Computed values

Within r²SCAN ΔSCF on r²SCAN+rVV10 geometries, a C atom (in C12H14Hf; bonded to H, 2 C and Hf; one of 8 alike) of the adsorbed product of the step O-Hf(MeCp)2(OMe)* + H → O-Hf(MeCp)2* + MeOH (earlier: Hf(MeCp)2Me(OMe) binds at O-H and loses Me as CH4) on α-cristobalite SiO₂(101) with 4.9 Q³ silanols/nm² (coverage 0.61 × 10¹⁴ cm⁻²) (remark: not checked against measurements; the product may have lower forms) is found to have a core-level C 1s binding-energy shift (relative to C bonded to H, 2 C and Hf in gaseous Hf(MeCp)2Me(OMe), 1.42, 1.42 and 2.50 Å from its heavy neighbours) of -0.13 eV, an initial-state part of the C 1s shift (relative to C bonded to H, 2 C and Hf in gaseous Hf(MeCp)2Me(OMe), 1.42, 1.42 and 2.50 Å from its heavy neighbours) of 0.45 eV and a final-state (screening) part of the C 1s shift (relative to C bonded to H, 2 C and Hf in gaseous Hf(MeCp)2Me(OMe), 1.42, 1.42 and 2.50 Å from its heavy neighbours) of -0.58 eV.